DFT results

With transition-state theory on HSE06-D3(BJ)//r²SCAN+rVV10, we obtain for SiH3(NSi2H6) adsorbed on amorphous Si3N4 with 4.3 NH2 and 4.3 NH per nm² (1.16 nm² cell, gas at 10 Pa) (remark: not checked against measurements; one patch of a glass that a learned potential made; the slab has a lower form) a log10 of the equilibrium fractional coverage by the intact molecule, ignoring reactions (250 °C) of -5.4.